Simulation summary

* Cu [#225], lead impurity atom on the (111) facet, top-layer Pb_Cu substitution at the foot of the A step, unreconstructed (557) vicinal with 12.4 Å wide terraces, 1 Pb per 7.6 Å of step: PBEsol (remark: converged only to about 0.04 eV) change in work function (Φ − Φ_clean) -0.04 eV